1. α-cristobalite SiO2(101) surface with 4.9 single silanol groups per nm², band of the C-C stretch of CH bonded to two C and Hf (the higher in wavenumber of 2 such; 2 modes per cell) at the reacting site before the step O-Hf(C5H5)(NMe2)(OH)* + H2O → O-Hf(C5H5)(OH)2* + HNMe2 (earlier: HfCp(NMe2)3 binds at O-H and loses NMe2 as HNMe2, then H2O replaces the grafted group's NMe2 with OH, releasing HNMe2), 1.6 nm² cell: r2SCAN+rVV10 (remark: not checked against measurements) infrared intensity per cell for polarization perpendicular to the surface 0.0 km/mol
2. hydroxylated α-Al2O3(0001), with 15.3 bridging OH per nm², band of the symmetric Si-C stretch of CH3 bonded to Si (one mode per cell) at the reacting site before the step O-SiMe3* + ZnEt2 → O-ZnEt* + SiMe3Et (earlier: SiMe3(NMe2) binds at O-H and loses NMe2 as HNMe2), 1.4 nm² cell: GGA-PBEsol (remark: not checked against measurements) infrared intensity per cell for polarization perpendicular to the surface 4.9 km/mol
3. otherwise H-terminated Si(110), band of the umbrella of GeH3 bonded to Ge (mixed with the umbrella of GeH3 bonded to Si; one mode per cell) at the reacting site after the step Ge2H6(g) → GeH3* + GeH3* (at two bonded surface atoms (bare Si and bare Ge)), 1.3 nm² cell: GGA-PBEsol (remark: not checked against measurements; the product may have lower forms; rough, from few k-points) IR band intensity per simulation cell (sum over both field directions parallel to the surface) 340 km/mol
4. amorphous InGaZnO4 with a surface OH density of 6.9 nm⁻², band of the bend of OH bonded to two Zn (the higher in wavenumber of 2 such; one mode per cell) at the reacting site before the step O-H* + Si(OEt)4 → O-Si(OEt)3* + EtOH, 1.2 nm² cell: r2SCAN+rVV10 (remark: not checked against measurements; one small patch, and a learned potential made the glass) infrared intensity per cell for polarization perpendicular to the surface 0.9 km/mol
5. β-Si3N4(0001) with NH2 and NH coverages of 6.0 and 6.0 nm⁻², band of the Si-N stretch of NH2 bonded to Hf and Si (3 modes per cell) at the reacting site before the step N-H* + N-Hf(NH2)3* → (N)2Hf(NH2)2* + NH3 (earlier: HfCl4 binds at N-H and loses Cl as HCl, then NH3 replaces the grafted group's Cl with NH2, releasing HCl (three times)), 1.5 nm² cell: r2SCAN+rVV10 (remark: not checked against measurements) infrared intensity per cell for polarization perpendicular to the surface 17 km/mol
6. Mo(110)-(2×1)-O surface, 0.5 ML O in threefold hollows, band of the in-plane vibration of H bonded to three Mo (the lower in wavenumber of 2 such; one mode per cell) at the reacting site after the step NH3 → NH2* + H* (NH3 dissociates at a bond to H), 1.1 nm² cell: rev-vdW-DF2 (remark: not checked against measurements; the product may have lower forms) infrared intensity per cell for polarization perpendicular to the surface 0.1 km/mol
7. InAs(110), clean surface, band of the antisymmetric Si-C stretch of CH3 bonded to Si (mixed with the rock of CH3 bonded to Si; one mode per cell) at the reacting site after the step SiMe3(NMe2) → SiMe3* + NMe2*, 1.6 nm² cell: rev-vdW-DF2 (remark: not checked against measurements; the product may have lower forms) infrared intensity per cell for polarization perpendicular to the surface 0.5 km/mol